Crystal  System  Functional  Remark  Rh 3d5/2 core-level binding energy (CLBE, Fermi-level reference, aligned to one measured peak) [eV]  Binding energy offset of the rhodium 3d5/2 photoemission peak from the substrate's own peak [eV]  Initial-state contribution to the Rh 3d5/2 core-level shift relative to the substrate peak [eV]  Final-state term of ΔEB(Rh 3d5/2) relative to the substrate peak [eV]
bare Rh(111)  surface Rh atom (bonded to 9 Rh, and to O of the adsorbate; 0.1 Å above the adsorbate-free surface's top heavy atom) beside reacted MoOCl4 (split into Cl2MoO (on Rh) and 2 × Cl (on Rh)), coverage 1.01 per nm²  r²SCAN ΔSCF on r²SCAN+rVV10 geometries  its lab check passed, but had no case like this; other products may be lower  307.11  -0.10  -0.18  0.08